* Li6W2Te3Se4 (C2): HSE06 computed least direct gap 1.29 eV